crystal, case, method, remark, "E_bind of H (isolated-atom reference, positive = stable against loss of the atom), same charge +1 with and without the atom [eV]"
near-interfacial V_N (H added) in Si3N4/Si(001), 3.7 Å into the a-Si3N4 from interface 1, hybrid DFT (HSE06), one site in one model; the passivant doesn't stay bonded at the defect; its depth differs with its charge; not checked against measurements, 2.13